Computed values

Formula, Case, Theory, Remark, Result
hydroxylated β-Ga₂O₃(010) with a terminal-OH coverage of 5.8 per nm² and a bridging-OH coverage of 5.8 per nm², "reaction O-GaMe2* + H2O → O-GaMe(OH)* + CH4 (co-reactant's ligand exchange; following O-H* + GaMe3 → O-GaMe2* + CH4; the grafted Ga is bonded to one O and one OH of the surface), 1.37 nm² cell", transition-state theory on ωB97M-V//r2SCAN+rVV10, r2SCAN+rVV10 missed its lab check on barriers, log10 of the rate constant in s⁻¹ from the adsorbed state at 300 °C 4.9; log10 of the rate constant in s⁻¹ from the adsorbed state at 400 °C 6.0
"fluorinated ZnO(101̄0) in the wurtzite structure, 11.9×10¹⁴ F/cm²", "ligand transfer F* + AlCl(CH3)2 → Cl* + AlF(CH3)2, which hands Cl to a top Zn atom (originally bonded to 4 F and 1 O), 1.34 nm² cell", RPBE//r2SCAN+rVV10, "r2SCAN+rVV10 missed its lab check on barriers; a higher saddle may lie on the way; a lower path may exist; the surface is metastable, as it has a lower form", activation barrier relative to the adsorbed state 0.38 eV; transition-state energy relative to the separated reactants -0.20 eV; backward barrier from the adsorbed product state 0.75 eV; overall barrier including desorption (largest rise from any state to a later one) 0.38 eV